Calculated properties

RPBE gives Cu at the fcc Rh Σ9 (221)[1-10] symmetric tilt GB (one segregated atom for every 0.87 nm² of boundary) (remark: only its sign in r2SCAN was checked against measurements) a free-surface minus interface segregation energy per solute atom (Rice-Wang, negative = embrittling), with the most stable site on either fracture surface of -0.48 eV.
DFT (PBEsol) predicts that interstitial F at the Σ5 (210)[001] symmetric tilt grain boundary in L12 Al3Sc (one solute atom per 1.12 nm²) (remark: not checked against measurements) has a free-surface minus interface segregation energy per solute atom (Rice-Wang, negative = embrittling), with the most stable site on either fracture surface of -1.44 eV.
r2SCAN meta-GGA gives oxygen incorporated interstitially at the coincidence phase boundary between (110)-oriented NiAl and (0001)-oriented ruthenium (interfacial solute density of one atom per 0.93 nm², 8:15 surface cells in coincidence at 30°, ruthenium layer strained by -0.2% and -2.2%) (remark: this method missed its lab check; an idealized interface, with no sites tried inside the Ru; the conductor would break within itself first) a change in Griffith work of interfacial separation per solute atom (Rice-Wang, negative if embrittling), solute on the NiAl fracture surface of -1.93 eV and an areal change in work of separation caused by the solute (negative if embrittling), solute on the NiAl fracture surface of -0.33 J/m2.
RPBE predicts that Cu at the Mo/TaN coincidence phase boundary, (110) plane of Mo against the Ta-terminated (0001) plane of WC-type TaN (1.05 nm² of interface per solute atom, surface cell ratio 15:14, relative rotation 0.4°, residual TaN strain 1.4% / -0.7%) (remark: the same calculation in r2SCAN missed its lab check; an idealized interface, with no sites tried inside the TaN) has a change in Griffith work of interfacial separation per solute atom (Rice-Wang, negative if embrittling), solute on the TaN fracture surface of -0.97 eV.
r2SCAN meta-GGA predicts that S at the [1-210](10-12) STGB in hcp Ru (tilt axis [1-210], boundary plane (10-12)) (one segregated atom for every 0.69 nm² of boundary) (remark: only its sign was checked against measurements) has a Δ(2γ_int) per solute atom in the Rice-Wang model, solute in the as-cleaved position (negative = embrittling) of -1.36 eV and a change in the Griffith work of interfacial separation due to the solute (solute left at the site where cleavage finds it) of -0.32 J/m2.
r2SCAN meta-GGA predicts that C at the Cu(111)/Ti(0001) coincidence interface (interfacial solute density of one atom per 0.66 nm², 4:3 surface cells in coincidence at 30°, titanium layer strained by -0.6% and -0.6%) (remark: this method missed its lab check; an idealized interface, with no sites tried inside the Ti; a lower, rearranged form isn't counted; the conductor would break within itself first) has a Rice-Wang change in cleavage work per impurity atom (negative when embrittling), impurity left on the Cu side of the cleaved interface of 1.99 eV and a work of separation with solute minus that without, per area (solute on the Cu side of the fracture) of 0.48 J/m2.
DFT (PBEsol) predicts that interstitial H at the coincidence interface of B20 CoSi(001) with bcc Ta(110) (interfacial solute density of one atom per 1.15 nm², 6:15 surface cells in coincidence at 1°, tantalum layer strained by 2.7% and -3.2%) (remark: the same calculation in r2SCAN missed its lab check; an idealized interface, with no sites tried inside the Ta; the interface was relaxed in a higher electronic state; the conductor would break within itself first) has a change in Griffith work of interfacial separation per solute atom (Rice-Wang, negative if embrittling), solute on the CoSi fracture surface of 0.24 eV.
DFT (PBEsol) predicts that S substituting for Ir at the metastable form of the coincidence interface of IrAl(110) with O-terminated α-quartz SiO2(0001) (1.27 nm² of interface per solute atom, surface cell ratio 10:6, relative rotation 0°, residual SiO2 strain 1.4% / -0.6%) (remark: the same calculation in r2SCAN missed its lab check; an idealized interface, with no sites tried inside the SiO2; the partner has distorted; the clean interface may be only metastable; the fracture surfaces are metastable; a lower, rearranged form isn't counted; the conductor would break within itself first; the bare oxygen-rich face may have a lower form) has a change in Griffith work of interfacial separation per solute atom (Rice-Wang, negative if embrittling), solute on the IrAl fracture surface of -1.27 eV.
RPBE gives Sn at the Rh/α-Al2O3 coincidence phase boundary, (111) plane of Rh against the Al-terminated (0001) plane of α-Al2O3 (0.75 nm² of interface per solute atom, surface cell ratio 3:1, relative rotation 30°, residual Al2O3 strain -2.2% / -2.2%) (remark: the same calculation in r2SCAN missed its lab check; an idealized interface, with no sites tried inside the Al2O3; the cell's two interfaces act on each other across the thin layer; a lower structure may exist; a lower, rearranged form isn't counted) a Rice-Wang change in cleavage work per impurity atom (negative when embrittling), impurity left on the Rh side of the cleaved interface of -1.00 eV.
DFT (PBEsol) predicts that Cu at the coincidence interface of Mo(110) with bcc Ta(110) (one solute atom per 0.63 nm², matched at 9:8 surface cells, rotated by 19.5°, Ta strained by 1.1% and 1.1%) (remark: the same calculation in r2SCAN missed its lab check; an idealized interface, with no sites tried inside the Ta; an atom of the conductor has entered the other material) has a Rice-Wang change in cleavage work per impurity atom (negative when embrittling), impurity left on the Mo side of the cleaved interface of -1.09 eV.
RPBE gives Ge at the Σ5 symmetric tilt grain boundary on the (210) plane with [001] tilt axis in fcc Cu (one segregated atom for every 0.86 nm² of boundary) (remark: only its sign in r2SCAN was checked against measurements) a free-surface minus interface segregation energy per solute atom (Rice-Wang, negative = embrittling), with the most stable site on either fracture surface of -0.41 eV.
DFT (PBEsol) predicts that O solute at the Σ9(221)[1-10] STGB in bcc Mo (one segregated atom for every 0.89 nm² of boundary) (remark: only its sign in r2SCAN was checked against measurements) has a Δ(2γ_int) per solute atom in the Rice-Wang model, solute in the as-cleaved position (negative = embrittling) of -0.94 eV.